First-principles data

formula; symmetry; functional; result; measured
C30H32N2; P-1; r2SCAN+rVV10 shifted to the HSE06 gap; "RI at 589 nm (11° from the c axis) 1.68; index of refraction at 589 nm along a principal axis tilted 47° from b 1.77; n (λ = 589 nm, E at 33° to a) 1.86"; -
SrAu2S4; I41/a; r2SCAN shifted to the HSE06 gap; "ordinary-ray index of refraction at a wavelength of 589 nm 3.31; n (E ∥ c, λ = 589 nm) 4.25"; -
RbCu2P2S6; P-1; r2SCAN+rVV10 shifted to the HSE06 gap; "index of refraction at 589 nm along a principal axis tilted 49° from b 1.95; n (λ = 589 nm, E at 3° to a) 1.97; RI at 589 nm (44° from the c axis) 2.17"; -
Sr2PdHfO6; P21/c; r2SCAN shifted to the HSE06 gap; "nb(589 nm) 2.40; RI at 589 nm (51° from the c axis) 2.41; n (λ = 589 nm, E at 15° to a) 2.41"; -
CH5N5O6PbS; P-1; r2SCAN+rVV10 shifted to the HSE06 gap; "index of refraction at 589 nm along a principal axis tilted 26° from b 1.76; RI at 589 nm (34° from the c axis) 1.91; n (λ = 589 nm, E at 38° to a) 1.93"; -
PuB2O6; C2; r2SCAN+rVV10 shifted to the HSE06 gap; "n (λ = 589 nm, E at 51° to a) 1.75; nb(589 nm) 1.80; RI at 589 nm (32° from the c axis) 1.91"; -
MgSO4; I-4; r2SCAN shifted to the HSE06 gap; "ordinary-ray index of refraction at a wavelength of 589 nm 1.43; n (E ∥ c, λ = 589 nm) 1.42"; "MgSO4 (orthorhombic): refractive index 1.56 (at 589 nm, 298 K); MgSO4 (orthorhombic, Cmcm): refractive index 1.56 (at 589 nm, single value)"
high-temperature Ba3Y(BO3)3; -; r2SCAN shifted to the HSE06 gap; "ordinary-ray index of refraction at a wavelength of 589 nm 1.77; n (E ∥ c, λ = 589 nm) 1.78"; -